Task: estimate the HSE06 result for the (010) surface of SrLaAgSTe2 (Cmcm) (21.6 Å film).
Answer: EA 2.4 eV

Q: What does r2SCAN give for tetragonal Hf2ZrCo3 (110) (P4/mmm) (slab thickness = 8.8 Å) (remark: doubtful)?
A: The largest atomic spin magnetic moment is 1.411 μB.

Task: estimate the PBEsol result for Cs6Tl3Ti3Br16Cl2 (Cm) (middle pair).
Answer: total spin magnetic moment of the cell 3 μB, largest atomic spin magnetic moment 0.878 μB and pair association energy (negative favors association) 0.015 eV

Task: estimate the DD-r2SCANH result for monoclinic MgCd6Te7 (Cm).
Answer: theoretical width of the largest electronic gap close to EF 1.938 eV and theoretical ε(lowest unoccupied) − ε(highest occupied) 1.938 eV

Q: What does PBEsol give for tetragonal MgNd2Ni2 (100) (P4/mbm) (slab thickness = 3.7 Å)?
A: The D(E) averaged from about 0.2 eV below to about 0.2 eV above EF is 2.400 states/eV per atom and the spin polarization near the Fermi level is 72.27 %.

Q: What does AM05 give for W4Rh5Zn (P4/mmm)?
A: The D(E) averaged from about 0.2 eV below to about 0.2 eV above EF is 0.473 states/eV per atom.

Task: estimate the PBEsol result for a (100)-oriented film of CuAsSe2 (around 8 Å in thickness, indices relative to the ordered structure's axes).
Answer: length of lattice vector a 6.053 Å, cell length b 9.727 Å, nearest-neighbor distance averaged over all atoms 2.360 Å and thickness t measured between outermost atomic centres 6.108 Å

Q: What does HSE12 give for monoclinic AgZnGaTe3 (010) (Cm) (slab thickness = 10.8 Å) (remark: doubtful: it includes the strain energy of another functional's geometry)?
A: The surface energy is 0.2 J/m^2.

Q: What does r2SCAN give for a neutral Nb antisite on the Pt site (Nb_Pt) in orthorhombic Nb4Pt (Fmmm) (35-site supercell)?
A: The D(E) averaged from about 0.4 eV below to about 0.4 eV above EF is 0.958 states/eV per atom.

Q: What does r2SCAN give for orthorhombic La6Ni4N6Sb3P (Amm2)?
A: The cell volume per atom is 18 Å³ per atom.

Q: What does PBEsol give for rhombohedral CuS2 (10-10) (R-3m) (slab thickness = 8.4 Å) (remark: doubtful: the cells may differ in a second way, such as a distortion that only some of them made, so their differences needn't come from the stated change)?
A: The D(E) averaged from about 0.2 eV below to about 0.2 eV above EF is 0.336 states/eV per atom.

Q: What does r2SCAN+D3(BJ) give for a neutral Zn interstitial (Zn_i) in trigonal ZnTe (P-3m1) (36-site supercell)?
A: The largest displacement of a host atom is 0.032 Å.

Q: What does HSE06 give for trigonal Mg4Pd2Ag3 (10-10) (P-3m1) (slab thickness = 11.7 Å) (remark: doubtful: it includes the strain energy of another functional's geometry)?
A: The surface energy is 1.1 J/m^2.

Task: estimate the HSE06 result for the (110) surface of Fe2PtPdNi2 (P4/mmm) (5.6 Å film) (remark: doubtful: it includes the strain energy of another functional's geometry).
Answer: surface energy 1.7 J/m^2

Task: estimate the rev-vdW-DF2 result for Ge-site Li (Li_Ge) in tetragonal GeS2 (P4_2/nmc) (1-in-8 replacement) (remark: doubtful).
Answer: extinction coefficient κ (λ = 589 nm) 0.383 and extinction coefficient κ (λ = 193 nm) 1.833

Task: estimate the PBEsol result for a neutral Ba interstitial (Ba_i) in monoclinic ordered Ba0.5Sr0.25Ca0.25Se (P2/m) (supercell size: 32 atoms, reference: pure elements).
Answer: ΔEf 2.3 eV